Task: estimate the GGA-PBEsol result for the band of the antisymmetric C-H stretch of CH3 bonded to Si (6 modes per cell) at the reacting site after the step SiMe3Cl → SiMe3* + Cl* on clean p(2×2)-reconstructed Si(100) surface with asymmetric dimers (in-plane cell area of 1.2 nm²) (remark: the product may have lower forms).
Answer: intensity-weighted centroid of the harmonic frequencies 3026 cm^-1

Task: estimate the rev-vdW-DF2 result for the band of the rock of CH3 bonded to N (the 3rd highest in wavenumber of 4 such; one mode per cell) at the reacting site after the step O-H* + O-Hf(C5H5)(NMe2)2* → (O)2Hf(C5H5)(NMe2)* + HNMe2 (earlier: HfCp(NMe2)3 binds at O-H and loses NMe2 as HNMe2) on amorphous SiO2 with 4.1 OH per nm² (1.5 nm² cell) (remark: such values missed their lab check in r2SCAN+rVV10; one small patch, and a learned potential made the glass; the product may have lower forms).
Answer: harm. freq. 1076 cm^-1